Calculated properties

Calculations on In_{Pb} (site 1 of 2) in lead tungsten molybdenum oxide Pb2WMoO8 (No. 5) (1/4 substitution) with PBE (remark: doubtful) yield a maximum atom-resolved spin moment of 0.407 μ_B.